Calculated properties

Calculations on the (001) surface of rutile WO2 (P42/mnm) (9.3 Å film) with PBE (remark: doubtful: it includes the strain energy of another functional's geometry) yield a specific surface energy of 1.55 J m-2.
Calculations on the (11-20) surface of NbTaC (P3m1) (4.7 Å film) with PBE yield a specific surface energy of 3.16 J m-2.
Calculations on MgCdCaO3 (C2/m) with SevenNet-0 (machine-learned potential) yield a V/N of 14.7 Å^3/atom.
With r2SCAN, we obtain for NbMnP (010) (Pnma, orthorhombic) (7.2 Å film) a net magnetic moment μ of 0.97 Bohr magnetons per atom.